Computed values

According to optB88-vdW//rev-vdW-DF2, CH3O adsorbed on Mo(321) (1.11 nm² cell) (remark: the surface itself rearranges; at best metastable in rev-vdW-DF2; a forced packing, past saturation) has a mean formation energy per adsorbate (14.4 per nm², against CH4(g), H2O(g) and H2(g)) of 0.55 eV.